Calculated properties

formula & space group & system & functional & result & measured \\
\hline
AgCNO & Cmcm & - & rev-vdW-DF2 & D_calc 3.88 g/cm³; energy relative to the most stable decomposition products 875 meV/atom & density 4.107 g/cm³ (orthorhombic, single crystal, X-ray density, X-ray diffraction) \\
barium nitride (Ba₂N) & R3̄m, #166 & - & rev-vdW-DF2 & D_calc 4.70 g/cm³; energy relative to the most stable decomposition products -14 meV/atom; density of states at the Fermi level 0.78 per eV per atom & - \\
magnesium cobalt aluminum sulfide (Mg₂Co₃AlS₈) & R3̄m, #166 & - & DFT-r2SCAN & D_calc 3.52 g/cm³; energy relative to the most stable decomposition products 72 meV/atom; cohesive energy 4.12 eV per atom & - \\
strontium aluminum arsenide (Sr₃AlAs₃) & Cmce, #64 & - & r2SCAN+rVV10 & D_calc 4.29 g/cm³; energy relative to the most stable decomposition products -41 meV/atom; cohesive energy 3.96 eV per atom & Sr3AlAs3 (orthorhombic): density 4.29 g/cm³ (200 K, from X-ray cell) \\
hafnium aluminum nitride (Hf₃AlN) & Cmcm, #63 & - & r2SCAN+rVV10 & D_calc 11.61 g/cm³; energy relative to the most stable decomposition products -34 meV/atom; cohesive energy 6.80 eV per atom; density of states at the Fermi level 0.46 per eV per atom & Hf3AlN (phase not stated): density 11.2 g/cm³ (ceramic) \\
intermetallic NaMg₄Ag₅ & P4/mmm, #123 & - & DFT-r2SCAN & D_calc 5.82 g/cm³; energy relative to the most stable decomposition products 33 meV/atom; cohesive energy 2.37 eV per atom; density of states at the Fermi level 0.29 per eV per atom & - \\
double perovskite Ca₂InTaO₆ & - & - & r2SCAN+rVV10 & D_calc 6.33 g/cm³; energy relative to the most stable decomposition products -15 meV/atom; cohesive energy 6.29 eV per atom & - \\
lithium thorium nitride (Li₂ThN₂) & P3̄, #147 & NSP calculation & DFT-r2SCAN & D_calc 6.98 g/cm³; cohesive energy 4.95 eV per atom & Li2ThN2 (P-3): density 6.95 g/cm³ (X-ray density) \\